First-principles data

1. gas-phase electron-impact dissociative ionization RuOI + e⁻ → O⁺ + RuI + 2e⁻: PBE0-D3(BJ)//ωB97X-D3(BJ) (remark: not checked against measurements; a ground state's spin is unsure) thermochemical threshold energy at 0 K 18.47 eV